Simulation summary

Crystal, Symmetry, Case, Method, Remark, Result, experiment
In₃La(111) surface, "Pm-3m, no. 221", film thickness 11.1 Å, vdW-DF-C09, -, work function 3.38 eV, -
Ti, -, "(0001) film, about 12 Å thick, with Nb for the outermost Ti", PBE, -, density of states within about 0.2 eV of the Fermi level 1.009 states/eV per atom, -
orthorhombic platinum silicide(100) surface, "Pnma, no. 62", film thickness 11.2 Å, PW91, -, calculated band gap 0.00 eV, "bulk PtSi (B31, Pnma): band gap 0 eV (a metal, no gap)"
Ge2Si5, Imm2, "neutral Si interstitial, 28-atom cell", PBEsol, doubtful, net spin moment of the cell 0.236 μB; largest spin moment on one atom 0.025 μB, -
NiGe, Pmmn, "(010) surface, 10.1 Å film", PBE, -, mean distance to the nearest neighbour 2.382 Å; distance between the film's outermost nuclei 8.390 Å; shortest distance between two atoms 2.345 Å, -
Pt3Au, Pm-3m, "(111) surface, 4.6 Å film", PBE, -, work function 5.60 eV, -
Zn₂SrSb₂(11-20) surface, "P-3m1, no. 164", film thickness 9.1 Å, PBE, -, surface energy 0.40 J/m2, -
AlGa₅PAs₅, "Pm, no. 6", "neutral As monovacancy (V(As)) (site 5 of 5), 24 atoms per supercell", PBE, -, mean outward shift of the defect site's first shell of neighbours -0.138 Å; largest shift of a host atom 0.450 Å, -